We ran DFT (PBEsol) on InIrZrMg [F-43m, #216] (-1.5% uniaxial strain parallel to [110]) (remark: doubtful) and found that its static dielectric constant is 36.5.

We ran r2SCAN+D4 on Cu2SrO2 [I41/amd, #141] (+1.6% uniaxial strain parallel to [110]) and found that its static dielectric constant is 13.7.

We ran DFT (PBEsol) on In2ZnS2Se2 [P1, #1] (remark: doubtful) and found that its static dielectric constant is 10.7.

When Ga2MgTe3Se [P1, #1] is calculated with r2SCAN meta-GGA, the static dielectric constant is 9.9.

We ran DFT (PBEsol) on monoclinic NbAlO4 and found that its static dielectric constant is 12.9. Measurements on it find a static permittivity of 12 (ceramic, microwave frequency).

We ran DFT (PBEsol) on MgCaLi2Br5Cl [P1, #1] and found that its static dielectric constant is 9.0.

When RhLaF6 [R-3, #148] is calculated with r2SCAN meta-GGA, the static dielectric constant is 7.2.

When MgCdSSe [R3m, #160] (+1.5% (0001) biaxial strain, out-of-plane dimension fixed) is calculated with DFT (PBEsol) (remark: doubtful), the static dielectric constant is 8.9.

When TiHfGe2O8 [I-4, #82] is calculated with r2SCAN meta-GGA, the static dielectric constant is 22.6.

When VTaZn3O8 [Cmc21, #36] is calculated with DFT (PBEsol), the static dielectric constant is 13.2.

When CsRb2BiF6 [R3] is calculated with r2SCAN meta-GGA, the static dielectric constant is 6.3.

When SrClBr [P21/m, #11] is calculated with r2SCAN meta-GGA, the static dielectric constant is 5.8.